Simulation summary

At the TASK level, an As dangling bond (backed by two Ga and one As) with O in place of the As near the interface of Al2O3 on As-terminated GaAs(001) (1.2 Å into the GaAs from interface 2, the lower As-terminated (001) face of GaAs against Al2O3) (remark: one site in one model; one charge is only metastable; the defect moves or rebonds away from this site; the same calculation in HSE06 missed its lab check) shows a transition level above valence band of GaAs (+2/+1) of -0.62 eV and a transition level above valence band of GaAs (+1/-1) of -0.07 eV. At the r2SCAN level, HfO2/GaAs(110) interface with a nearby oxygen vacancy (3.2 Å into the amorphous HfO2 from interface 1, the upper (110) face of GaAs against HfO2, at a site bonded to 4 Hf) (remark: one site in one model; a lower structure may be missing; the same calculation in HSE06 missed its lab check) shows a transition level above valence band of GaAs (+2/+1) of 0.12 eV. At the r2SCAN level, near-interface V_P, fully strained (pseudomorphic) In0.5Ga0.5P on GaAs(001) (3.5 Å into the In0.5Ga0.5P from interface 1, at a site bonded to 2 Ga + 2 In) (remark: one site in one model; the same calculation in HSE06 missed its lab check) shows a transition level above valence band of GaAs (+1/0) of 0.55 eV and a transition level above valence band of GaAs (0/-1) of 0.62 eV. At the HISS level, an As vacancy near the interface of pseudomorphic Al0.25Ga0.75As on GaAs(001) (0.7 Å into the GaAs from interface 1, at a site bonded to 4 Ga) (remark: one site in one model; the defect moves or rebonds away from this site; not converged with the cell's size; the same calculation in HSE06 missed its lab check) shows a transition level above valence band of GaAs (-1/-3) of 1.05 eV.